Simulation summary

Task: estimate the MACE-MPA-0 (machine-learned potential) result for a neutral H interstitial (H_i) in ZrCuGaGe in P4/nmm (32-atom host supercell, chemical potentials taken from the elemental phases).
Answer: formation energy E_f 0.28 eV

Task: estimate the MACE-MPA-0 (machine-learned potential) result for neutral antisite Te on the Bi sublattice (Te_Bi) in a sheet of SiBiTe3 (30-atom host supercell, chemical potentials taken from the elemental phases).
Answer: formation energy E_f 1.08 eV

Q: What does PET-MAD-S 1.6 (machine-learned potential) give for a neutral vacancy on the Ba sublattice (V_Ba) in Ba2SrInO in P4/mmm (40-atom host supercell, chemical potentials taken from the elemental phases)?
A: The formation energy E_f is 1.94 eV.

Q: What does HSE06 give for a neutral vacancy on the F sublattice (V_F) (next to 2 Mg) in Na2MgAlF7 weberite (44-atom host supercell, chemical potentials taken from the elemental phases)?
A: The formation energy E_f is 6.85 eV.

Task: estimate the HSE06 result for a neutral Ga-on-In antisite (5-fold site) in Ca2Zn4In3Ga in P-4m2 (30-atom cell, from the pure elements) (remark: doubtful: it includes the strain energy of another functional's geometry).
Answer: formation energy E_f -0.30 eV

Q: What does HSE06 give for neutral antisite Sr on the Y sublattice (Sr_Y) (site 3 of 3) in SrY3In4 in P4/mmm (32-atom host supercell, chemical potentials taken from the elemental phases) (remark: doubtful: it includes the strain energy of another functional's geometry)?
A: The formation energy E_f is 0.62 eV.

Q: What does SevenNet-0 (machine-learned potential) give for a neutral vacancy on the Rh sublattice (V_Rh) (6-fold site) in Rh5GaS8 in I-4m2 (28-atom host supercell, chemical potentials taken from the elemental phases)?
A: The formation energy E_f is 1.40 eV.

Task: estimate the r2SCAN+D3(BJ)-ATM+SOC result for neutral antisite S on the Se sublattice (S_Se) (site 3 of 3) in Pt5S4Se3Te3 in P1 (30-atom host supercell, chemical potentials taken from the elemental phases) (remark: doubtful: it includes the strain energy of another functional's geometry).
Answer: formation energy E_f -0.10 eV

Q: What does SevenNet-l3i5 (machine-learned potential) give for a neutral Ba-on-Bi antisite in BaAgBiS3 in P21/m (24-atom cell, from the pure elements)?
A: The formation energy E_f is -2.83 eV.

Task: estimate the PBEsol result for a neutral vacancy on the S sublattice (V_S) (next to 3 Cu and 1 In) in CuInS2 in R3m (28-atom host supercell, chemical potentials taken from the elemental phases).
Answer: formation energy E_f 1.18 eV

Task: estimate the HSE06 result for a neutral Ni vacancy in TaNiGa in F-43m (24-atom cell, from the pure elements) (remark: doubtful: it includes the strain energy of another functional's geometry).
Answer: formation energy E_f 2.93 eV

Task: estimate the r2SCAN+D3(BJ) result for a neutral O interstitial in Cd3S2Se in Immm (30-atom cell, from the pure elements) (remark: doubtful: it includes the strain energy of another functional's geometry).
Answer: formation energy E_f -0.85 eV